First-principles data

With DD-PBE0 on HSE06 geometries, we obtain for Mg at the Si position neighboring Sn at the Si position in α-quartz silicon dioxide (No. 154) (charge -1, spin 1/2, about C1 symmetry, nucleus: Sn with 4 O at 1.90 to 1.93 Å, part of the defect, 1.93 Å from the atom with the most spin) (remark: HSE06, which gave the structure, may spread the hole too far; the isotropic part lacks core polarization) an isotropic ¹¹⁹Sn hyperfine coupling a of 535 MHz and an axial ¹¹⁹Sn hyperfine coupling b (A∥ = a + 2b) of -12.6 MHz. With r²SCAN+rVV10, we obtain for the band of the bend of OH bonded to two Hf (the 4th highest in wavenumber of 7 such; one mode per cell) at the reacting site after the step O-HfCl3* + H2O → O-HfCl2(OH)* + HCl (earlier: HfCl4 binds at O-H and loses Cl as HCl) on amorphous HfO2 with 6.7 OH per nm² (1.2 nm² cell) (remark: not checked against measurements; one small patch, and a learned potential made the glass; the product may have lower forms) an infrared intensity (per cell, field normal to the surface) of 65 km/mol.